Calculated properties

CH<sub>2</sub>OH* → CH<sub>2</sub>* + OH* on Mo(110) was studied in RPBE//rev-vdW-DF2 (remark: not checked against measurements), where its reaction energy for separately adsorbed reactants and products equals -1.50 eV.
The reaction O-H* + Mo(cht)(CO)3 → O-Mo(CO)3(cht·H)* (Mo(cht)(CO)3 = tricarbonyl(cycloheptatriene)molybdenum) at a full inhibitor layer of (dimethylamino)trimethylsilane (bound by SiMe3(NMe2) + H* → SiC3H9* + C2H7N; 2.8 per nm²), less one molecule per cell, on OH-terminated amorphous SiO<sub>2</sub> (4.1 OH nm⁻²) (1.45 nm² cell) was studied in r2SCAN+rVV10 (remark: not checked against measurements; one patch of a glass that a learned potential made; the slab has a lower form), where its reaction energy to the adsorbed products, relative to the separated reactants equals -0.28 eV.
Within rev-vdW-DF2//r2SCAN+rVV10, the reaction O-H* + Hf(MeCp)2Me2 → O-Hf(MeCp)Me2* + MeCpH (Hf(MeCp)2Me2 = dimethylbis(methylcyclopentadienyl)hafnium) on OH-terminated amorphous Al<sub>2</sub>O<sub>3</sub> (7.2 OH nm⁻²) (2.22 nm² cell) (remark: not checked against measurements; one patch of a glass that a learned potential made; the slab has a lower form) is found to have a reaction energy to the adsorbed products, relative to the separated reactants of -0.86 eV, a reaction energy to the fully separated products, referenced to the separated reactants of -0.29 eV and an energy cost of desorbing the volatile by-product of 0.57 eV.
Within rev-vdW-DF2, the H-transfer step from adsorbed NHNH to the Ni(111) surface, NHNH* → NHN* + H* (remark: not checked against measurements) is found to have a reaction energy for separately adsorbed reactants and products of -0.13 eV.
Within r2SCAN+rVV10//rev-vdW-DF2, the reaction Ta((CH3)3CN)(N(CH3)2)3* → Ta(CH3C(CH2)(CH3)N)(N(CH3)2)3* + H* on Si-terminated TaSi2(10-12) (remark: this method puts whole depositions too far uphill) is found to have a reaction energy for separately adsorbed reactants and products of -0.46 eV.
The reaction Si-CH3 + H2 → Si-H + CH4 of one molecule with one Si-CH3 bond in porous methylated silica glass (SiCOH) containing two CH3 groups per three Si (modeled by Si<sub>27</sub>C<sub>18</sub>O<sub>45</sub>H<sub>54</sub>) (at one 1.83 Å bond picked for a low product, with the attacked Si bonded to 3 O and 1 C, and the leaving C to 3 H and 1 Si at angles of 110°, 110° and 111° to the bond) was studied in rev-vdW-DF2 on r2SCAN+rVV10 geometries (remark: the same calculation in r2SCAN+rVV10 missed its lab check on reaction energies; the glass is a bond-switching model), where its net reaction energy (zero at infinitely separated molecule and glass, byproduct evolved as free gas, exothermic negative) equals -0.11 eV.
the reaction TiCpNCl3* → TiCpNCl2* + Cl* on N/Ti-terminated TiN(100) was studied in r2SCAN+rVV10//rev-vdW-DF2 (remark: this method puts whole depositions too far uphill), where its reaction energy for separately adsorbed reactants and products equals -0.02 eV.
the O-transfer step from adsorbed HCHO to the W(110) surface, HCHO* → CH<sub>2</sub>* + O* was studied in optB88-vdW//rev-vdW-DF2 (remark: not checked against measurements), where its reaction energy for separately adsorbed reactants and products equals -1.68 eV.
Within HSE06-D3(BJ)//r2SCAN+rVV10, the reaction N-H* + HfCp(OMe)3 → N-Hf(OMe)3* + CpH (HfCp(OMe)3 = (cyclopentadienyl)trimethoxohafnium) on amorphous Si<sub>3</sub>N<sub>4</sub> with surface densities of 4.3 NH<sub>2</sub> and 4.3 NH per nm² (1.16 nm² cell) (remark: not checked against measurements; its edge-sharing tetrahedra may be unusually reactive; one patch of a glass that a learned potential made; the slab has a lower form) is found to have a reaction energy to the adsorbed products, relative to the separated reactants of -1.23 eV, a reaction energy to the fully separated products, referenced to the separated reactants of -0.52 eV and an energy cost of desorbing the volatile by-product of 0.71 eV.
The etch step HCl(g) → Cl (on 1 Hf) + H (on 1 O) (HCl splitting its H-Cl bond, starting over Hf and O) on hydroxylated m-HfO<sub>2</sub>(-111) with 2.3 terminal and 2.3 bridging OH plus 2.3 H<sub>2</sub>O per nm² (1.31 nm² cell) was studied in RPBE//r2SCAN+rVV10 (remark: not checked against measurements), where its ΔE from the separated reactants to the product equals -0.72 eV and its energy of reaction ΔE<sub>r</sub> for the same dissociation to the most energetically favorable product found (referenced to separated reactants, bonding not necessarily as written) equals -0.81 eV.
Within r2SCAN+rVV10, the reaction [C2H5O]* + Hf(NMe2)4 → NMe2* + [C2H5O]Hf(NMe2)3 (Hf(NMe2)4 = tetrakis(dimethylamido)hafnium) at a full inhibitor layer of ethanol (bound by EtOH + OH* → C2H5O* + H2O; 5.6 per nm²), less one molecule per cell, on model native oxide of Cu: Cu<sub>2</sub>O(100), bridging OH coverage 5.6 per nm² (1.43 nm² cell) (remark: not checked against measurements; in the adsorbed product the ligand only bridges to the surface; other bonds change too) is found to have a reaction energy to the adsorbed products, relative to the separated reactants of 0.73 eV.
the surface reaction Mo(NH<sub>3</sub>)Cl<sub>3</sub>(ads) → Mo(HCl)(NH<sub>2</sub>)Cl<sub>2</sub>(ads) on Mo/N-terminated β-Mo<sub>2</sub>N(001) was studied in RPBE//rev-vdW-DF2 (remark: this method puts whole depositions too far uphill), where its reaction energy for separately adsorbed reactants and products equals 1.26 eV.
the step in which adsorbed CH<sub>2</sub> and adsorbed O react to give adsorbed CH and adsorbed OH on Ru(10-11) was studied in optB88-vdW//rev-vdW-DF2 (remark: not checked against measurements), where its reaction energy for separately adsorbed reactants and products equals -0.31 eV.
Within r2SCAN+rVV10//rev-vdW-DF2, CHOH* → CH* + OH* on the Si-terminated (10-11) surface of hexagonal MoSi<sub>2</sub> (remark: not checked against measurements) is found to have a reaction energy for separately adsorbed reactants and products of -1.74 eV.
the reaction AlFI* → AlF* + I* on Al-terminated Al3Ti(110) was studied in RPBE//rev-vdW-DF2 (remark: this method puts whole depositions too far uphill), where its reaction energy for separately adsorbed reactants and products equals 0.23 eV.
the splitting of surface-bound NH into hydrogen and nitrogen adatoms on the (111) face of rhodium precovered with 4.0 carbon atoms per square nanometer (1.01 nm² cell) was studied in RPBE//rev-vdW-DF2 (remark: not checked against measurements; the layer rearranges into a higher form than its reference, and a lower one may exist), where its reaction energy for separately adsorbed reactants and products equals 0.36 eV.
The reaction [C4H12NSi]H* + Ru(EtCp)2 → [C4H12NSi]Ru(EtCp)* + EtCpH (Ru(EtCp)2 = bis(ethylcyclopentadienyl)ruthenium) at a full inhibitor layer of bis(dimethylamino)dimethylsilane (bound by SiMe2(NMe2)2 + 2 H* → SiC4H13N* + C2H7N; 2.0 per nm²), less one molecule per cell, on amorphous WO<sub>3</sub> slab with a surface OH density of 4.1 per nm², modeling the native oxide on tungsten (1.46 nm² cell) was studied in optB88-vdW//r2SCAN+rVV10 (remark: not checked against measurements; a structure isn't fully relaxed; one patch of a glass that a learned potential made), where its reaction energy to the fully separated products, referenced to the separated reactants equals 1.88 eV.
the reaction AlCl* + H* → Al* + HCl* on Al/Co-terminated CoAl(110) was studied in rev-vdW-DF2 (remark: this method puts whole depositions too far uphill), where its reaction energy for separately adsorbed reactants and products equals 2.52 eV.
The reaction Ru(tmm)(CO)3 → Ru(tmm)(CO)2* + CO (Ru(tmm)(CO)3 = tricarbonyl(trimethylenemethane)ruthenium) on OH-terminated amorphous Ta<sub>2</sub>O<sub>5</sub> (4.7 OH nm⁻²) (1.27 nm² cell) was studied in HSE06-D3(BJ)//r2SCAN+rVV10 (remark: not checked against measurements; one patch of a glass that a learned potential made; the slab has a lower form), where its reaction energy to the adsorbed products, relative to the separated reactants equals 0.01 eV, its reaction energy to the fully separated products, referenced to the separated reactants equals 0.31 eV and its energy cost of desorbing the volatile by-product equals 0.30 eV.
NH* dissociation to H* and N* on the Si-terminated CoSi<sub>2</sub>(111) surface was studied in RPBE//rev-vdW-DF2 (remark: not checked against measurements; the surface itself rearranges), where its reaction energy for separately adsorbed reactants and products equals 0.84 eV.
the surface reaction SiHCl<sub>3</sub>* → SiHCl<sub>2</sub>* + Cl* on the Si-terminated MnP-type RhSi(011) surface (axes b < a < c) was studied in optB88-vdW//rev-vdW-DF2 (remark: not checked against measurements), where its reaction energy for separately adsorbed reactants and products equals -1.37 eV.
The reaction Si-O + H2O → Si-OH + H-O of one molecule with one Si-O bond in amorphous phase of CaMgSi<sub>2</sub>O<sub>6</sub> (at one 1.7 Å bond picked for a low transition state, with the attacked Si bonded to 5 O, and the leaving O to 2 Si at an angle of 126° to the bond) was studied in PBE0-D3(BJ) on r2SCAN+rVV10 geometries (remark: the same calculation in r2SCAN+rVV10 missed its lab check on reaction energies; a learned potential made the glass; other bonds change too; the search is unsure in glasses with a metal), where its reaction energy ΔE referenced to the isolated molecule and the bare glass, negative if favorable equals -0.77 eV.
the fragmentation of adsorbed SiIN(CH<sub>3</sub>)<sub>2</sub> into N(CH<sub>3</sub>)<sub>2</sub> and SiI adspecies on Si-terminated t-WSi<sub>2</sub>(112) was studied in rev-vdW-DF2 (remark: not checked against measurements), where its reaction energy for separately adsorbed reactants and products equals -0.04 eV.
cleavage of SiCl<sub>3</sub>N(CH<sub>3</sub>)<sub>2</sub>* into N(CH<sub>3</sub>)<sub>2</sub>* and SiCl<sub>3</sub>* on IrSi(011) terminated by Si (axis convention b < a < c) was studied in rev-vdW-DF2 (remark: not checked against measurements), where its reaction energy for separately adsorbed reactants and products equals -1.03 eV.